DFT results

pristine β-Ga2O3(010), Ge atom (in GeH3; bonded to 3 H, and to O of the surface) of reacted GeH4 (split into GeH3 (on O) and H (on Ga)), adsorption density 0.73 nm⁻²
functional: PBEsol ΔSCF on r2SCAN+rVV10 geometries
remark: not checked against measurements; the surface is metastable, as it has a lower form; a 3p hole stands in for the 3d one; other products may be lower
Ge 3d5/2 XPS peak shift in binding energy, referenced to Ge with 4 bonded H neighbours in GeH4 vapour: 0.03 eV